formula; space group; case; method; remark; result; measured
Sn5ZnO6; Pm; sheet, 1 layer; r²SCAN; -; computed energy band gap 3.0 eV; -
InGaSe2; -; mercury-on-indium substitution (Hg_In) in a sheet, sublattice concentration 1/8; PBEsol+D3; doubtful; vacuum work function 5.3 eV; -
(0 1 0)-oriented monoclinic NbTe2 surface; -; film 3.6 angstroms in thickness; GGA-PBEsol; -; electronic DOS in a window of about ±0.2 eV centered on the Fermi energy 0.925 states/eV per atom; -
AuNiPdSn; P3m1; -; SevenNet-0 (machine-learned potential); -; E_form -0.1 eV atom⁻¹; -
(0 0 1)-oriented ZnTi4As4Se surface; I4/mmm; film 7.6 angstroms in thickness; GGA-PBEsol; -; vacuum work function 4.2 eV; -
cubic InP; F-43m; arsenic-on-phosphorus substitution (As_P), sublattice concentration 1/16; HSE06@PBE; -; "computed maximum gap around the Fermi energy 1.030 eV; computed HOMO-LUMO energy gap ΔEHL 1.030 eV"; undoped InP (F-43m): band gap = 1.35 eV (300 K)
(11-20)-oriented Li2TaNbO6 surface; R-3; film 10.4 angstroms in thickness; MACE-MPA-0 (machine-learned potential); doubtful: the cells may differ in a second way, such as a distortion that only some of them made, so their differences needn't come from the stated change; surface energy per unit area 0.9 J/m^2; -
In3GaSe3Te; P3m1; -; MACE-MPA-0+D3(BJ) (machine-learned potential); -; atomic volume 30 Å³/atom; -
(0 1 0)-oriented CaCd2C3N6 surface; C2/m; film 16.0 angstroms in thickness; CHGNet 0.3.0 (machine-learned potential); -; surface energy per unit area 0.2 J/m^2; -
In2GaAl3P6; Cm; -; PBE+D3(BJ); doubtful: it includes the strain energy of another functional's geometry; E_mix (ref. GaAlP2 and InAlP2, both R3m) -1.583 meV/atom; -
CoAgAl2; -; (110) film, about 8 Å thick (on the ordered crystal's own axes), with Sn for the outermost Al; GGA-PBE; doubtful; electronic DOS in a window of about ±0.2 eV centered on the Fermi energy 0.464 states/eV per atom; -
rhombohedral Bi; -; -; GGA-PBE; -; "a-axis length 4.579 angstrom; lattice parameter c 12.08 angstrom"; a = 4.546, c = 11.86 Å (hex)